DFT results

formula  system  theory  remark  result
surface dissociation step CH$_{3}$CNCH$_{3}$* + * → CH$_{3}$CNCH$_{2}$* + H* on Co/Si-terminated CoSi$_{2}$(110)  -  r2SCAN+rVV10//rev-vdW-DF2  the same calculation in rev-vdW-DF2 missed its lab check  forward barrier E$_{a}$,fwd, referenced to the adsorbed reactant 1.10 eV
reaction Ru(dmpd)2* → Ru(dmpd)* + dmpd* on Ru(0001) precovered with 5.0 O per nm²  1.59 nm² cell, dmpd: 2,4-dimethylpentadienyl  RPBE//rev-vdW-DF2  DFT didn't follow the whole path; the reactant is unbound in this method, so this means little  forward barrier E$_{a}$,fwd, referenced to the adsorbed reactant 1.01 eV
AlH(CH$_{3}$)$_{2}$* dissociation to Al(CH$_{3}$)$_{2}$* + H* over Al-precovered, Al-terminated Al$_{3}$Ti(110) (17.1 adatoms/nm²)  slab cell with a surface area of 1.4 nm²  r2SCAN+rVV10//rev-vdW-DF2  the same calculation in rev-vdW-DF2 missed its lab check on clean surfaces' barriers  forward barrier E$_{a}$,fwd, referenced to the adsorbed reactant 0.45 eV; reverse activation energy relative to the separately adsorbed products 0.35 eV; apparent activation energy relative to the gas-phase reactant -0.86 eV; difference in gas-referenced transition-state energy between the covered and clean surfaces (covered − clean) 0.37 eV
the reaction HCO* → CH* + O* on Ni-terminated δ-Ni2Si(100) (axes b < a < c) precovered with 15.3 Si per nm²  1.05 nm² cell  optB88-vdW//rev-vdW-DF2  the same calculation in rev-vdW-DF2 missed its lab check on clean surfaces' barriers  forward barrier E$_{a}$,fwd, referenced to the adsorbed reactant 0.60 eV; reverse activation energy relative to the separately adsorbed products 2.60 eV; difference in gas-referenced transition-state energy between the covered and clean surfaces (covered − clean) -0.98 eV
surface dissociation step C$_{2}$H$_{4}$* + * → CH$_{2}$CH* + H* on Al/Ru-terminated RuAl(110)  -  r2SCAN+rVV10//rev-vdW-DF2  the same calculation in rev-vdW-DF2 missed its lab check; the slab's lower magnetic state isn't used  forward barrier E$_{a}$,fwd, referenced to the adsorbed reactant 0.26 eV; apparent activation energy relative to the gas-phase reactant -1.30 eV
reaction [CH3][N]1[SiH]2[N]([CH3])[C]12[CH3]* → cyclo[C(CH3)(NCH3)N(CH3)SiH]* on Ni/Si-terminated NiSi(010) (axes b < a < c)  -  r2SCAN+rVV10//rev-vdW-DF2  the same calculation in rev-vdW-DF2 missed its lab check; a pose with a barely broken bond is lower; it probably has a faster way to split; further bonds break past the saddle  forward barrier E$_{a}$,fwd, referenced to the adsorbed reactant 0.43 eV
the reaction Co(iPr-amd)2* → Co(CH3CH(CH2)NC(CH3)NCH(CH3)CH3)(iPr-amd)* + H* on Co/Si-terminated CoSi(100) precovered with 3.8 I per nm²  1.56 nm² cell, iPr-amd: N,N'-diisopropylacetamidinate  r2SCAN+rVV10//rev-vdW-DF2  the same calculation in rev-vdW-DF2 missed its lab check on clean surfaces' barriers; the energy of spin polarization is rev-vdW-DF2's; the barrier may be too high, as the path starts above the reactants' lowest state; the search may have missed a lower arrangement of the layer; the slab's lower magnetic state isn't used; may be off by tenths of an eV, from the treatment of spin; may be bound too weakly, as this method favours another spin  forward barrier E$_{a}$,fwd, referenced to the adsorbed reactant 0.71 eV
dissociation of adsorbed CH$_{3}$CH$_{2}$OH into adsorbed CH$_{3}$CH$_{2}$O and H on CO-precovered Mo(110) (10.7 CO per nm²)  slab cell with a surface area of 1.12 nm²  optB88-vdW//rev-vdW-DF2  the same calculation in rev-vdW-DF2 missed its lab check on clean surfaces' barriers  forward barrier E$_{a}$,fwd, referenced to the adsorbed reactant 0.50 eV; reverse activation energy relative to the separately adsorbed products 1.50 eV; difference in gas-referenced transition-state energy between the covered and clean surfaces (covered − clean) 0.74 eV
dissociation of adsorbed COH into CO* and H* on Al-terminated Ni$_{2}$Al$_{3}$(10$\bar{1}$1)  -  rev-vdW-DF2  this method missed its lab check  forward barrier E$_{a}$,fwd, referenced to the adsorbed reactant 1.27 eV
reaction Rh(acac)(cod)* → Rh(CH3C(O)CHC(CH2)O)(cod)* + H* on Rh(211) precovered with 11.2 B per nm²  1.78 nm² cell, acac: acetylacetonate, cod: 1,5-cyclooctadiene  optB88-vdW//rev-vdW-DF2  the same calculation in rev-vdW-DF2 missed its lab check on clean surfaces' barriers; the surface itself rearranges  forward barrier E$_{a}$,fwd, referenced to the adsorbed reactant 0.60 eV; apparent activation energy relative to the gas-phase reactant -2.51 eV
dissociation of adsorbed Co(CO)$_{3}$(NO) into adsorbed Co(CO)$_{2}$(NO) and CO on mixed Al/Co-terminated CoAl(110) precovered with 14.3 aluminum atoms per nm²  slab cell with a surface area of 0.91 nm²  rev-vdW-DF2  this method missed its lab check on clean surfaces' barriers; the surface itself rearranges; the layer rearranges into a lower form than its reference; an adsorbed state may be short-lived; only an estimate, as no saddle converged  forward barrier E$_{a}$,fwd, referenced to the adsorbed reactant 0.41 eV
the reaction SiH2Cl2* → SiHCl2* + H* on Si-terminated C54-TiSi2(111) precovered with 1.7 C6H6 per nm²  1.82 nm² cell  RPBE//rev-vdW-DF2  it may split as it lands; the reactant is unbound in this method, so this means little  forward barrier E$_{a}$,fwd, referenced to the adsorbed reactant 0.02 eV
dissociation of adsorbed CH$_{2}$CCH$_{2}$ into CH$_{2}$CCH* and H* on Al-terminated NiAl(100)  -  r2SCAN+rVV10//rev-vdW-DF2  the same calculation in rev-vdW-DF2 missed its lab check  forward barrier E$_{a}$,fwd, referenced to the adsorbed reactant 1.10 eV; apparent activation energy relative to the gas-phase reactant -1.96 eV
H$_{2}$* → 2 H* on CO-precovered Ir(111) (7.8 CO/nm²)  slab cell with a surface area of 1.03 nm²  r2SCAN+rVV10//rev-vdW-DF2  the same calculation in rev-vdW-DF2 missed its lab check on clean surfaces' barriers; DFT didn't follow the whole path  forward barrier E$_{a}$,fwd, referenced to the adsorbed reactant 0.05 eV; reverse activation energy relative to the separately adsorbed products 1.02 eV; apparent activation energy relative to the gas-phase reactant 0.02 eV
SiI$_{2}$CH$_{3}$* → SiICH$_{3}$* + I* on Si-terminated ZrSi$_{2}$(021) (c < a < b)  -  r2SCAN+rVV10//rev-vdW-DF2  the same calculation in rev-vdW-DF2 missed its lab check  forward barrier E$_{a}$,fwd, referenced to the adsorbed reactant 0.37 eV
elementary step *SiBr$_{2}$I → *SiBr$_{2}$ + *I over Sc/Si-terminated ScSi(010) (lattice parameters ordered c < a < b)  -  r2SCAN+rVV10//rev-vdW-DF2  the same calculation in rev-vdW-DF2 missed its lab check; the saddle is mainly another motion than the bond's breaking; further bonds break past the saddle  forward barrier E$_{a}$,fwd, referenced to the adsorbed reactant 0.14 eV